{"formula": "4H-SiC", "case": "boron on the carbon site (B_{C}), 4H, site C_k, charge 0, 2S = 1, n_def = 1 × 10²⁰ cm⁻³, directional avg.", "xc": "r2SCAN + T-matrix and Boltzmann transport", "remark": "this method missed its lab check; leaves out scattering by the defect's spin or reorientation; rough, as its electronic state depends on the k-points; the force constants are rough", "phonon thermal conductivity at 300 K with the defect's mass mismatch but unchanged force constants [W m⁻¹ K⁻¹]": 428, "lattice thermal conductivity at 300 K with defect scattering from force-constant changes only [W m⁻¹ K⁻¹]": 212}
{"formula": "zincblende GaAs", "sg": "#216", "case": "cadmium on the gallium site (Cd_{Ga}), q = -1, defect density 1×10²⁰ cm⁻³, without phonon-carrier scattering", "xc": "PBEsol (partly with r2SCAN force constants) + T-matrix and Boltzmann transport", "remark": "the same calculation in r2SCAN missed its lab check on dopants that give free carriers", "phonon thermal conductivity at 300 K with the defect's mass mismatch but unchanged force constants [W m⁻¹ K⁻¹]": 31.3}
{"formula": "wurtzite AlN", "sg": "P63mc", "case": "P on Al's site, neutral, averaged over directions", "xc": "r2SCAN + T-matrix and Boltzmann transport", "remark": "this method missed its lab check", "κ_L at 300 K with 1 × 10¹⁷ defects/cm³ [W m⁻¹ K⁻¹]": 343, "lattice thermal conductivity κ_L (300 K, 1e18 defects/cm³) [W m⁻¹ K⁻¹]": 332, "κ_L at 300 K with 1 × 10¹⁹ defects/cm³ [W m⁻¹ K⁻¹]": 273, "κ_ph (T = 300 K, N_def = 1 × 10²⁰ cm⁻³) [W m⁻¹ K⁻¹]": 140, "κ_L at 300 K with 1 × 10²¹ defects/cm³ [W m⁻¹ K⁻¹]": 49.1}
{"formula": "rocksalt MgO", "case": "antimony on the magnesium site (Sb_{Mg}), q = +3, defect density 1×10²⁰ cm⁻³, without phonon-carrier scattering", "xc": "r2SCAN + T-matrix and Boltzmann transport", "remark": "this method missed its lab check on dopants that give free carriers; the defect's scattering is probably a little low", "lattice thermal conductivity at 300 K with defect scattering from force-constant changes only [W m⁻¹ K⁻¹]": 43.8}
{"formula": "monoclinic HfO₂", "case": "iron on the hafnium site (Fe_{Hf}), charge state -1, 5 unpaired electrons, free-carrier scattering neglected, directionally averaged", "xc": "HSE06 (partly with r2SCAN force constants) + T-matrix and Boltzmann transport", "remark": "the same calculation in r2SCAN missed its lab check on dopants that give free carriers; the defect's scattering is probably a little low; leaves out scattering by the defect's spin or reorientation; the host's anharmonic force constants fit less well than usual", "κ_L at 300 K with 1 × 10¹⁷ defects/cm³ [W m⁻¹ K⁻¹]": 13.1, "lattice thermal conductivity κ_L (300 K, 1e18 defects/cm³) [W m⁻¹ K⁻¹]": 13.0, "κ_L at 300 K with 1 × 10¹⁹ defects/cm³ [W m⁻¹ K⁻¹]": 12.9, "κ_ph (T = 300 K, N_def = 1 × 10²⁰ cm⁻³) [W m⁻¹ K⁻¹]": 11.4, "κ_L at 300 K with 1 × 10²¹ defects/cm³ [W m⁻¹ K⁻¹]": 6.88}
{"formula": "α-Ga₂O₃", "sg": "#167", "case": "phosphorus on the oxygen site (P_{O}), q = -1, defect density 1×10²⁰ cm⁻³, without phonon-carrier scattering, orientational average", "xc": "r2SCAN + T-matrix and Boltzmann transport", "remark": "this method missed its lab check on dopants that give free carriers; the defect's scattering is probably a little low", "lattice thermal conductivity at 300 K with defect scattering from force-constant changes only [W m⁻¹ K⁻¹]": 12.7}
{"formula": "sapphire (Al₂O₃)", "case": "copper interstitial (Cuᵢ), q = +1, defect density 1×10²⁰ cm⁻³, without phonon-carrier scattering, orientational average", "xc": "HSE06 (partly with r2SCAN force constants) + T-matrix and Boltzmann transport", "remark": "the same calculation in r2SCAN missed its lab check on dopants that give free carriers; the defect's scattering is probably a little low", "LTC at 300 K with the defect modelled as massless and altering only the interatomic force constants [W m⁻¹ K⁻¹]": 29.7}
{"formula": "zincblende AlP", "case": "carbon on the phosphorus site (C_{P}), q = -1, defect density 1×10²⁰ cm⁻³, without phonon-carrier scattering", "xc": "HSE06 (partly with r2SCAN force constants) + T-matrix and Boltzmann transport", "remark": "the same calculation in r2SCAN missed its lab check on dopants that give free carriers; the defect's scattering is probably a little low", "κ_lat at 300 K with boundary scattering (L = 20 nm) [W m⁻¹ K⁻¹]": 11.2, "κ_lat at 300 K with boundary scattering (L = 100 nm) [W m⁻¹ K⁻¹]": 24.5, "κ_lat at 300 K with boundary scattering (L = 1000 nm) [W m⁻¹ K⁻¹]": 47.6}
{"formula": "Ga1 In1 O4 Zn1", "sg": "#160", "case": "vanadium on the zinc site, modeled as ordered, q = +3 defects at 1E20/cm³, no phonon scattering by electrons or holes", "xc": "r2SCAN + T-matrix and Boltzmann transport", "remark": "this method missed its lab check on dopants that give free carriers; the defect's scattering is probably a little low; the real, disordered material conducts heat much less well", "lattice thermal conductivity perpendicular to the c axis at 300 K [W m⁻¹ K⁻¹]": 18.7, "lattice thermal conductivity along the c axis at 300 K [W m⁻¹ K⁻¹]": 13.7}
{"formula": "wurtzite ZnO", "sg": "P63mc", "case": "Au on Zn's site, charge -1, Au relaxed off the site, no free-carrier scattering, 1e20 defects/cm³, averaged over directions", "xc": "PBEsol (partly with r2SCAN force constants) + T-matrix and Boltzmann transport", "remark": "the same calculation in r2SCAN missed its lab check on dopants that give free carriers; the defect's scattering is probably a little low", "lattice thermal conductivity at 300 K with defect scattering from force-constant changes only [W m⁻¹ K⁻¹]": 30.6}
{"formula": "C", "sg": "#227", "case": "substitutional chromium atom (Cr_{C}), neutral defect with 2 unpaired electrons, concentration 1 × 10²⁰ cm⁻³", "xc": "HSE06 (partly with r2SCAN force constants) + T-matrix and Boltzmann transport", "remark": "the same calculation in r2SCAN missed its lab check; leaves out scattering by the defect's spin or reorientation; from a small supercell, whose images affect the defect strongly", "κ_lat at 300 K with boundary scattering (L = 20 nm) [W m⁻¹ K⁻¹]": 63.2, "κ_lat at 300 K with boundary scattering (L = 100 nm) [W m⁻¹ K⁻¹]": 169, "κ_lat at 300 K with boundary scattering (L = 1000 nm) [W m⁻¹ K⁻¹]": 322}
{"formula": "cubic InP", "sg": "#216", "case": "fluorine interstitial (Fᵢ), q = -1, defect density 1×10²⁰ cm⁻³, without phonon-carrier scattering", "xc": "PBEsol (partly with r2SCAN force constants) + T-matrix and Boltzmann transport", "remark": "the same calculation in r2SCAN missed its lab check on dopants that give free carriers; the defect's scattering is probably a little low", "LTC at 300 K with the defect modelled as massless and altering only the interatomic force constants [W m⁻¹ K⁻¹]": 30.7}
{"formula": "wurtzite GaN", "case": "copper on the gallium site (Cu_{Ga}), charge state -1, 1 unpaired electron, free-carrier scattering neglected, directionally averaged", "xc": "r2SCAN + T-matrix and Boltzmann transport", "remark": "this method missed its lab check on dopants that give free carriers; the defect's scattering is probably a little low; leaves out scattering by the defect's spin or reorientation", "κ_L at 300 K with 1 × 10¹⁷ defects/cm³ [W m⁻¹ K⁻¹]": 239, "lattice thermal conductivity κ_L (300 K, 1e18 defects/cm³) [W m⁻¹ K⁻¹]": 226, "κ_L at 300 K with 1 × 10¹⁹ defects/cm³ [W m⁻¹ K⁻¹]": 169, "κ_ph (T = 300 K, N_def = 1 × 10²⁰ cm⁻³) [W m⁻¹ K⁻¹]": 73.6}
{"formula": "ZB InAs", "case": "boron on the arsenic site (B_{As}), q = -2, defect density 1×10²⁰ cm⁻³, without phonon-carrier scattering", "xc": "HSE06 (partly with r2SCAN force constants) + T-matrix and Boltzmann transport", "remark": "the same calculation in r2SCAN missed its lab check on dopants that give free carriers; the defect's scattering is probably a little low", "κ_lat at 300 K with boundary scattering (L = 20 nm) [W m⁻¹ K⁻¹]": 2.96, "κ_lat at 300 K with boundary scattering (L = 100 nm) [W m⁻¹ K⁻¹]": 6.41, "κ_lat at 300 K with boundary scattering (L = 1000 nm) [W m⁻¹ K⁻¹]": 13.4}
{"formula": "zincblende GeSi", "sg": "#216", "case": "indium on the silicon site (In_{Si}), modeled as ordered, q = -1 defects at 1E20/cm³, no phonon scattering by electrons or holes", "xc": "PBEsol (partly with r2SCAN force constants) + T-matrix and Boltzmann transport", "remark": "the same calculation in r2SCAN missed its lab check on dopants that give free carriers; the real, disordered material conducts heat much less well", "phonon thermal conductivity at 300 K with the defect's mass mismatch but unchanged force constants [W m⁻¹ K⁻¹]": 55.7, "lattice thermal conductivity at 300 K with defect scattering from force-constant changes only [W m⁻¹ K⁻¹]": 70.1}
{"formula": "B1 N1", "sg": "#216", "case": "iron interstitial (Feᵢ), q = +2, defect density 1×10²⁰ cm⁻³, without phonon-carrier scattering", "xc": "PBEsol (partly with r2SCAN force constants) + T-matrix and Boltzmann transport", "remark": "the same calculation in r2SCAN missed its lab check on dopants that give free carriers; the defect's scattering is probably a little low; from a small supercell, whose images affect the defect strongly; rough, as an atom is too loosely held to be harmonic", "LTC at 300 K with the defect modelled as massless and altering only the interatomic force constants [W m⁻¹ K⁻¹]": 187}